monoclinic SnGeSi₂O₈ (P2/m), neutral Ge monovacancy, 48-atom cell; DFT (r2SCAN); average outward displacement of the defect's nearest neighbors 0.091 angstrom; maximum change in position of a host atom 0.153 angstrom
orthorhombic BaCaMnTe₃ (Cmcm), neutral Ca-on-Ba antisite defect, 36-atom cell; hybrid DFT (HSE06) (remark: not the ground state); average outward displacement of the defect's nearest neighbors -0.099 angstrom; maximum change in position of a host atom 0.107 angstrom
orthorhombic Si₆CGe₅ (C222), neutral Si monovacancy (next to 4 Ge), 24-atom cell; DFT (PBEsol); average outward displacement of the defect's nearest neighbors -0.296 angstrom; maximum change in position of a host atom 0.453 angstrom
A15 Fe, neutral vacancy (14-fold site), 32-atom cell; DFT (r2SCAN); average outward displacement of the defect's nearest neighbors -0.004 angstrom; maximum change in position of a host atom 0.181 angstrom
triclinic Ba₄PtAg₂ (P1̄), neutral Ag-on-Pt antisite defect, 35-atom cell; DFT (r2SCAN); average outward displacement of the defect's nearest neighbors 0.161 angstrom; maximum change in position of a host atom 0.175 angstrom
hexagonal Sc₃Ir₂In₃ (P6̄2m), neutral In monovacancy, 24-atom cell; DFT (r2SCAN); average outward displacement of the defect's nearest neighbors 0.009 angstrom; maximum change in position of a host atom 0.096 angstrom
glaserite-type K₃YbV₂O₈, neutral K monovacancy (20-fold site), 28-atom cell; DFT (PBEsol) (remark: doubtful); average outward displacement of the defect's nearest neighbors 0.004 angstrom; maximum change in position of a host atom 0.094 angstrom
rhombohedral Ta₄Mo₂RuCo (R3̄m), neutral Ta monovacancy (next to 1 Co, 4 Mo and 3 Ru), 32-atom cell; DFT (r2SCAN); average outward displacement of the defect's nearest neighbors 0.018 angstrom; maximum change in position of a host atom 0.086 angstrom
La2Y2Sn2O (I4/mmm), neutral Sn-on-Y antisite, 35-atom cell; DFT (r2SCAN); average outward displacement of the defect's nearest neighbors 0.194 angstrom; maximum change in position of a host atom 0.194 angstrom
TaNb2MoCo12 (I4mm), neutral Ta-on-Co antisite (site 1 of 4), 32-atom cell; DFT (r2SCAN); average outward displacement of the defect's nearest neighbors 0.077 angstrom; maximum change in position of a host atom 0.179 angstrom
rhombohedral Zn₃Al₂Te₆ (R3), neutral Te monovacancy (site 3 of 4), 33-atom cell; DFT (r2SCAN); average outward displacement of the defect's nearest neighbors -0.573 angstrom; maximum change in position of a host atom 0.600 angstrom
tetragonal TaPd₆Zn (P4/mmm), neutral Pd monovacancy (next to 8 Pd and 4 Zn), 32-atom cell; DFT (r2SCAN); average outward displacement of the defect's nearest neighbors -0.015 angstrom; maximum change in position of a host atom 0.033 angstrom